Computed values

half-Heusler NbIrGe (uniaxial [111] strain of +3%, laterally clamped) was studied in TM, where its strain energy per atom equals 13.33 meV/atom and its uniaxial stress σ (positive in tension) equals 9.781 GPa.